First-principles data

With r2SCAN+U, we obtain for orthorhombic Ca3FeGe2O8 in Pmc21 (remark: without LO-TO splitting) a top optical phonon of 767 cm-1. Calculations on monoclinic AgMnO2 in C2/m with r2SCAN+U yield a Debye mean of the sound speeds of 2.43 km/s, a highest sound speed in any direction of 7.48 km/s, a lowest sound speed in any direction of 1.12 km/s, an acoustic impedance of a polycrystal of 33.0 MRayl and a least lattice thermal conductivity at 300 K by Cahill's model of 0.90 W/(m K). Calculations on double perovskite Ba2NiMoO6 in Fm-3m with Boltzmann equation in r2SCAN+U yield a share of the lattice thermal conductivity that is tunnelling between modes at 300 K by the Boltzmann equation in r2SCAN+U of 4.71 % and a mean width of the phonons, as a share of their frequency, at 300 K by the Boltzmann equation in r2SCAN+U of 1.49 %. With r²SCAN, we obtain for TbMnO3 in Pnma a shear modulus of 81 GPa and a Young's modulus of 209 GPa. Calculations on the (211) surface of In5Bi2Te in I4/mcm with r2SCAN+rVV10 yield a work function of 4.25 eV. With r²SCAN, we obtain for a (101)-oriented surface of orthorhombic CaAg10Zn2 in Fmmm a work function of 3.89 eV. With r2SCAN+D4, we obtain for monoclinic Cu2SiSe3 in Cc a theoretical band gap of 0.74 eV. With r2SCAN's bands fitted to HSE06's (with spin-orbit coupling), we obtain for monoclinic Li2SiSe3 in Cc a band gap of the bands used, in HSE06 with spin-orbit coupling of 3.51 eV. With HSE, we obtain for MgMoN2 in P63/mmc a theoretical least direct gap of 2.38 eV. With HSE, we obtain for Sr2GaTaO6 in I4/m an energy of formation of -2.86 eV/atom. With r2SCAN+rVV10, we obtain for tetragonal AgSb2As in P4mm a density of 7.42 g/cm³, an energy above competing phases of 125 meV/atom, a cohesive energy of 2.84 eV/atom and a states at Fermi level of 0.35 per eV per atom. Calculations on Sn5Te6 in R-3m with the bands' velocities (r2SCAN, with PBEsol's spin-orbit correction) yield a plasma energy in r2SCAN of 2.43 eV. With r²SCAN, we obtain for zinc blende ZnO a hydrostatic piezoelectric coefficient of 0.0 pC/N, a largest piezoelectric shear coefficient of 12.8 pC/N and a largest coupling of a shear thickness vibration of 11.8 %. With r2SCAN+rVV10, we obtain for tetragonal BiSc2O2 in I4/mmm a shear modulus of 38 GPa and a Young's modulus of 101 GPa. With Boltzmann equation in PET-MAD, on a structure that the potential relaxed and DFT didn't, we obtain for CaCO3 in R-3c (temperature: 300) a share of the lattice thermal conductivity that is tunnelling between modes at 300 K by the Boltzmann equation in a learned potential of 14.51 %, a share of the heat-carrying phonons' scattering that is by four-phonon collisions at 300 K by the Boltzmann equation in a learned potential of 30.1 %, a free path beyond which half of the heat is carried at 300 K by the Boltzmann equation in a learned potential of 6.7 nm, a lattice thermal conductivity along a at 300 K by the Boltzmann equation in a learned potential of 3.46 W/(m K), a lattice thermal conductivity along b at 300 K by the Boltzmann equation in a learned potential of 3.46 W/(m K) and a lattice thermal conductivity along c at 300 K by the Boltzmann equation in a learned potential of 3.74 W/(m K). As measured, it has a thermal conductivity of 4.5 W/(m K) (calcite, in the basal plane, 300 K) and a thermal conductivity of 3.4 W/(m K) (calcite, single crystal, along c, 323 K). With r²SCAN, we obtain for double perovskite La2MnTiO6 a density of 6.24 g/cm³, an energy above competing phases of -17 meV/atom and a cohesive energy of 6.62 eV/atom. With r²SCAN, we obtain for tetragonal AgCuGa2Se4 in I-4 a net moment of 0.00 μB/atom. Calculations on MgBeSe2 in I-42d with HSE yield a lattice thermal conductivity in its best direction at 300 K by the Boltzmann equation in HSE06 of 20.04 W/(m K). With harmonic phonons in HSE06 (as a correction to r2SCAN's), we obtain for hexagonal perovskite barium nickelate a highest phonon at Γ without the LO shift by HSE06 of 667 cm⁻¹, a most imaginary phonon (negative, or 0 if there is none) by HSE06 of -33 cm⁻¹, a lowest optical phonon at Γ (negative if imaginary) by HSE06 of -8 cm⁻¹, a lowest phonon among the waves that double the cell (negative if imaginary) by HSE06 of -33 cm⁻¹ and a top of the phonon spectrum by HSE06 of 694 cm⁻¹. Calculations on tetragonal MgZnSe2 in P-4m2 with r²SCAN yield a density of 4.19 g/cm³ and an energy above competing phases of 19 meV/atom. With r2SCAN+rVV10, we obtain for Fe4Ir in I4/m a ratio of the second-greatest to the greatest of the three principal plasma energies of 0.97, a share of sunlight that a flat surface absorbs of 39 %, a transmittance of daylight through a film 10 nm thick of 22 %, a plasmonic quality −ε1/ε2 at 633 nm of 0.11, a reflectance at 633 nm of 57 % and a contrast of the reflectance between polarisations at 633 nm of 2 points. With r2SCAN+rVV10, we obtain for a (114)-oriented surface of tetragonal In3Se4 in I-42m a surface energy of 0.27 J/m2. With r2SCAN+U, we obtain for orthorhombic SrV10O15 in Cmce an energy of formation of -2.54 eV/atom. Calculations on Sc2Ti2N3 in C2/m with r²SCAN yield a density of 4.50 g/cm³, an energy above competing phases of 41 meV/atom, a cohesive energy of 6.37 eV/atom and a states at Fermi level of 0.38 per eV per atom.